Simulation summary

- CaTaN2 in P63/mmc, No. 194: r²SCAN (remark: the magnetic order is undecided) magnetic moment 0.15 μB/atom
- GaTeI in Pnma, No. 62: r2SCAN+D4 theoretical density 5.07 g/cm3, energy relative to competing phases -37 meV/atom; vs experiment: GaTeI (phase not stated): density = 4.75 g/cm³
- GaAl3As4 in P-43m, No. 215, (310) slab: r²SCAN specific surface energy 1.05 J/m²
- Al6TcSi16SeO48 in P1: r2SCAN+rVV10 theoretical density 2.95 g/cm3, energy relative to competing phases 118 meV/atom, E_coh per atom 6.16 eV atom⁻¹